crystal, case, functional, remark, shift of the onset of the O K-edge absorption (relative to the same atom without the defect) [eV], shift of the centroid of the O K-edge absorption (relative to the same atom without the defect) [eV]
In2O3 (amorphous), "O atom (neighbours In at 2.01 Å (which has 5 O), In at 2.08 Å (5 O), In at 2.09 Å (5 O); 2.44 Å from the defect) at an O vacancy (charge +2; the missing O was bonded to 3 In; nearest metals In at 2.1 Å, In at 2.2 Å, In at 2.4 Å, In at 2.8 Å and In at 3.3 Å)", r2SCAN with a full core hole, such values missed their lab check; a learned potential made the glass, 0.02, -0.20
amorphous phase of In-Ga-Zn-O with 2:1:1 cation stoichiometry, "O atom (neighbours In at 2.09 Å (which has 5 O), In at 2.13 Å (4 O), In at 2.29 Å (6 O), In at 2.30 Å (6 O); 2.55 Å from the defect) at an O vacancy (charge +2; the missing O was bonded to 3 In; nearest metals In at 2.2 Å, In at 2.5 Å, Ga at 2.7 Å, Zn at 2.7 Å and Zn at 2.8 Å)", r2SCAN with half a core hole, such values missed their lab check; a learned potential made the glass; includes a lasting rearrangement of the glass, -0.31, -0.21
amorphous InGaZnO4 quenched at 3 K/ps, "O atom (neighbours In at 2.08 Å (which has 5 O), In at 2.10 Å (4 O), In at 2.17 Å (6 O); 2.85 Å from the defect) at an O vacancy (charge 0; the missing O was bonded to 1 In, 1 Ga and 2 Zn; nearest metals Ga at 1.7 Å, Zn at 1.7 Å, In at 2.6 Å, Zn at 2.8 Å and Ga at 3.7 Å)", LAK with a full core hole on r2SCAN geometries, such values missed their lab check; a learned potential made the glass, -1.11, 0.04
amorphous In-Zn-O with In:Zn = 5:1, "O atom (neighbours In at 2.11 Å (which has 5 O), In at 2.12 Å (6 O), In at 2.13 Å (4 O); 2.41 Å from the defect) at an O vacancy (charge +2; the missing O was bonded to 4 In; nearest metals In at 2.4 Å, In at 2.4 Å, In at 2.6 Å, In at 2.7 Å and In at 3.6 Å)", LAK with a full core hole on r2SCAN geometries, such values missed their lab check; a learned potential made the glass, -0.34, -0.34
amorphous In-Zn oxide (In:Zn = 1:2), "O atom (neighbours Zn at 1.93 Å (which has 4 O), Zn at 1.96 Å (4 O), In at 2.16 Å (6 O), Zn at 2.28 Å (5 O); 3.98 Å from the defect) at an O vacancy (charge 0; the missing O was bonded to 1 In and 3 Zn; nearest metals Zn at 1.5 Å, Zn at 1.7 Å, Zn at 1.8 Å, In at 2.8 Å and In at 2.9 Å)", r2SCAN with half a core hole, such values missed their lab check; a learned potential made the glass, -0.25, 0.14
amorphous In-Ga-Zn oxide (In:Ga:Zn = 2:3:1), "O atom (neighbours Ga at 1.92 Å (which has 4 O), Ga at 1.99 Å (5 O), In at 2.29 Å (5 O), In at 2.49 Å (5 O); 2.53 Å from the defect) at an O vacancy (charge +2; the missing O was bonded to 2 In and 2 Ga; nearest metals Ga at 2.1 Å, In at 2.3 Å, Ga at 2.4 Å, In at 2.7 Å and Ga at 3.3 Å)", r2SCAN with half a core hole, such values missed their lab check; a learned potential made the glass, 0.19, -0.21
amorphous phase of In-Ga-Zn-O with 1:3:2 cation stoichiometry, "O atom (of a hydroxyl; neighbours Ga at 1.95 Å (which has 5 O), Ga at 1.99 Å (5 O); H at 0.974 Å; 0.97 Å from the defect) at interstitial H (charge +1; as a hydroxyl; nearest metals Ga at 2.5 Å, Ga at 2.5 Å, Ga at 3.3 Å, Zn at 3.4 Å and Ga at 3.5 Å)", r2SCAN with a full core hole, such values missed their lab check; a learned potential made the glass, 1.91, 0.38
amorphous Ga-Zn-O with Ga:Zn = 2:1, "O atom (of a hydroxyl; neighbours Ga at 1.84 Å (which has 4 O), Zn at 1.89 Å (4 O); H at 0.987 Å; 0.99 Å from the defect) at interstitial H (charge +1; as a hydroxyl; nearest metals Zn at 2.4 Å, Ga at 2.5 Å, Ga at 2.8 Å, Ga at 2.8 Å and Ga at 2.9 Å)", LAK with a full core hole on r2SCAN geometries, such values missed their lab check; a learned potential made the glass; includes a lasting rearrangement of the glass, 1.70, 1.12